Simulation summary

Sr4Fe6O13 in Iba2
functional: HSE06 hybrid DFT
formation energy: -2.18 eV/atom

Fe3 O10 Sr4 in I4/mmm
functional: r2SCAN meta-GGA
remark: the magnetic order is undecided
net spin moment: 0.69 Bohr magnetons per atom